* Hg2BO3 (P-1, #2): HSE06 hybrid DFT theoretical smallest direct band-gap energy Eg,dir 3.51 eV
* Li2MgI4 (I-42m, #121): r²SCAN+rVV10 εs 5